Simulation summary

| crystal | space group | case | functional | remark | result |
|---|---|---|---|---|---|
| In3AlAs4 | P-43m | Cr on In's site | r2SCAN+rVV10 with HSE06 band edges | - | no. of unpaired e⁻ (charge +1) 2; no. of unpaired e⁻ (charge 0) 3; no. of unpaired e⁻ (charge -1) 4 |
| Ba2YGaTe5 | Cmc2_1 | substitutional Fe impurity at the Ga site | r2SCAN+rVV10 with HSE06 band edges | - | no. of unpaired e⁻ (charge 0) 5; no. of unpaired e⁻ (charge -1) 4 |
| Mg4CdS5 | I-4m2 | Cd vacancy | r2SCAN with HSE06 band edges | - | no. of unpaired e⁻ (charge +4) 0.00; no. of unpaired e⁻ (charge +3) 1; no. of unpaired e⁻ (charge +2) 0.00; no. of unpaired e⁻ (charge -1) 1; no. of unpaired e⁻ (charge -2) 0.00 |
| KNbS2 | P6_3/mmc | Nb vacancy | r2SCAN with HSE06 band edges | further charges may be stable | no. of unpaired e⁻ (charge 0) 1; no. of unpaired e⁻ (charge -1) 2 |
| ordered CdSe0.25S0.75 | Pmn2_1 | Cd vacancy, 2a site at (0, 0.16, 0) | r2SCAN+rVV10 with HSE06 band edges | further charges may be stable | no. of unpaired e⁻ (charge +2) 0.00; no. of unpaired e⁻ (charge -1) 1; no. of unpaired e⁻ (charge -2) 0.00 |
| Sr2TaN3 | C2/c | N vacancy, site 8f at 0.17 0.34 0.37 | r2SCAN with HSE06 band edges | further charges may be stable | no. of unpaired e⁻ (charge +2) 1; no. of unpaired e⁻ (charge +1) 0.00; no. of unpaired e⁻ (charge 0) 1; no. of unpaired e⁻ (charge -1) 0.00 |
| eulytite-type BGO | - | substitutional Al impurity at the Ge site | r2SCAN with HSE06 band edges | further charges may be stable | no. of unpaired e⁻ (charge 0) 1; no. of unpaired e⁻ (charge -1) 0.00 |
| BaCu6Ge2S8 | Pbcm | substitutional N impurity at the S site, Wyckoff 4d, x = 0.42, y = 0.77, z = 0.25 | r2SCAN with HSE06 band edges | further charges may be stable | no. of unpaired e⁻ (charge 0) 1; no. of unpaired e⁻ (charge -1) 0.00 |
| silicon(IV) selenide | P2_1/c | substitutional Al impurity at the Si site, atomic position 4e: 0.16, 0.15, 0.28 | r2SCAN+rVV10 with HSE06 band edges | further charges may be stable | no. of unpaired e⁻ (charge 0) 1; no. of unpaired e⁻ (charge -1) 0.00 |
| AgScP2S6 | P-31c | Sc vacancy | r2SCAN+rVV10 with HSE06 band edges | further charges may be stable | no. of unpaired e⁻ (charge -1) 2; no. of unpaired e⁻ (charge -2) 1; no. of unpaired e⁻ (charge -3) 0.00 |
| Bi14Mo5O36 | C2 | Mo antisite on the Bi site, 4c site (0.24, 0.0, 0.81) | r2SCAN with HSE06 band edges | further charges may be stable | no. of unpaired e⁻ (charge +3) 0.00; no. of unpaired e⁻ (charge +2) 1; no. of unpaired e⁻ (charge -1) 2; no. of unpaired e⁻ (charge -2) 1 |
| Föppl-structure dilithium peroxide | - | substitutional F impurity at the O site | r2SCAN with HSE06 band edges | further charges may be stable | no. of unpaired e⁻ (charge 0) 1; no. of unpaired e⁻ (charge -1) 0.00 |
| CdSiP2 | I-42d | Si on P's site | r2SCAN with HSE06 band edges | - | no. of unpaired e⁻ (charge +1) 0.00; no. of unpaired e⁻ (charge 0) 1; no. of unpaired e⁻ (charge -1) 0.00 |
| ordered Mg0.75Hg0.25S | P-43m | substitutional Li impurity at the Hg site | r2SCAN with HSE06 band edges | - | no. of unpaired e⁻ (charge +1) 0.00; no. of unpaired e⁻ (charge 0) 1; no. of unpaired e⁻ (charge -1) 0.00 |
| SrBe2N2 | I4/mcm | native Be interstitial | r2SCAN with HSE06 band edges | further charges may be stable | no. of unpaired e⁻ (charge +2) 0.00; no. of unpaired e⁻ (charge +1) 1 |
| α-Si3N4 | P31c | Si vacancy, site 6c at 0.08 0.51 0 | r2SCAN with HSE06 band edges | further charges may be stable | no. of unpaired e⁻ (charge +3) 1; no. of unpaired e⁻ (charge +2) 0.00; no. of unpaired e⁻ (charge 0) 2; no. of unpaired e⁻ (charge -1) 1; no. of unpaired e⁻ (charge -2) 0.00; no. of unpaired e⁻ (charge -3) 1 |
| InGaO3 | R-3 | substitutional Mg impurity at the Ga site | r2SCAN with HSE06 band edges | further charges may be stable | no. of unpaired e⁻ (charge 0) 1; no. of unpaired e⁻ (charge -1) 0.00 |
| barium aluminum niobate | Fm-3m | interstitial H | r2SCAN with HSE06 band edges | further charges may be stable | no. of unpaired e⁻ (charge +1) 0.00; no. of unpaired e⁻ (charge 0) 1 |
| Ca2NbN3 | C2/c | Ca vacancy | r2SCAN with HSE06 band edges | - | no. of unpaired e⁻ (charge +4) 0.00; no. of unpaired e⁻ (charge +2) 0.00; no. of unpaired e⁻ (charge +1) 1; no. of unpaired e⁻ (charge 0) 0.00; no. of unpaired e⁻ (charge -2) 0.00 |
| cristobalite-type boron orthophosphate | I-4 | substitutional C impurity at the O site | r2SCAN with HSE06 band edges | - | no. of unpaired e⁻ (charge +2) 0.00; no. of unpaired e⁻ (charge +1) 1; no. of unpaired e⁻ (charge 0) 2; no. of unpaired e⁻ (charge -1) 1; no. of unpaired e⁻ (charge -2) 0.00 |
| hexagonal yttrium oxide sulfide | P-3m1 | O antisite on the S site | r2SCAN with HSE06 band edges | - | no. of unpaired e⁻ (charge +1) 1; no. of unpaired e⁻ (charge 0) 0.00; no. of unpaired e⁻ (charge -1) 1 |
| CsDyS4 | P4/nbm | S vacancy | r2SCAN+rVV10 with HSE06 band edges | - | no. of unpaired e⁻ (charge 0) 0.00; no. of unpaired e⁻ (charge -1) 1; no. of unpaired e⁻ (charge -2) 0.00 |
| CuIn3P2Te2 | P-4m2 | substitutional O impurity at the P site | r2SCAN+rVV10 with HSE06 band edges | further charges may be stable | no. of unpaired e⁻ (charge 0) 1; no. of unpaired e⁻ (charge -1) 0.00 |
| Ca4Ta2O9 | P2_1/c | substitutional Cl impurity at the O site, atomic position 4e: 0.17, 0.17, 0.55 | r2SCAN with HSE06 band edges | further charges may be stable | no. of unpaired e⁻ (charge +1) 0.00; no. of unpaired e⁻ (charge 0) 1 |
| BaGeTeO6 | P312 | substitutional Sb impurity at the Te site | r2SCAN with HSE06 band edges | further charges may be stable | no. of unpaired e⁻ (charge 0) 1; no. of unpaired e⁻ (charge -1) 0.00 |
| ordered In0.125Ga0.875N | Cm | native Ga interstitial | r2SCAN with HSE06 band edges | - | no. of unpaired e⁻ (charge +3) 0.00; no. of unpaired e⁻ (charge +2) 1; no. of unpaired e⁻ (charge +1) 0.00 |
| NaVO2F2 | P21 | Na vacancy | r2SCAN with HSE06 band edges | - | no. of unpaired e⁻ (charge 0) 1; no. of unpaired e⁻ (charge -1) 0.00 |
| beta-LiAsSe2 | - | Se antisite on the As site | r2SCAN with HSE06 band edges | - | no. of unpaired e⁻ (charge +1) 0.00; no. of unpaired e⁻ (charge 0) 1; no. of unpaired e⁻ (charge -1) 0.00 |
| ordered CuInSe1.5S0.5 | C2 | Cu antisite on the In site | r2SCAN with HSE06 band edges | further charges may be stable | no. of unpaired e⁻ (charge 0) 2; no. of unpaired e⁻ (charge -2) 0.00 |
| zinc orthosilicate-III | - | native Zn interstitial | r2SCAN with HSE06 band edges | further charges may be stable | no. of unpaired e⁻ (charge +2) 0.00; no. of unpaired e⁻ (charge +1) 1 |
| barium hexaselenodiphosphate(IV) | P2_1/c | substitutional N impurity at the Se site, atomic position 4e: 0.15, 0.2, 0.96 | r2SCAN+rVV10 with HSE06 band edges | - | no. of unpaired e⁻ (charge +1) 0.00; no. of unpaired e⁻ (charge 0) 1; no. of unpaired e⁻ (charge -1) 0.00 |
| V2O3(SeO3)2 | P2_1/c | substitutional C impurity at the O site, atomic position 4e: 0.06, 0.54, 0.84 | r2SCAN+rVV10 with HSE06 band edges | further charges may be stable | no. of unpaired e⁻ (charge +4) 0.00; no. of unpaired e⁻ (charge +2) 0.00; no. of unpaired e⁻ (charge +1) 1; no. of unpaired e⁻ (charge 0) 0.00 |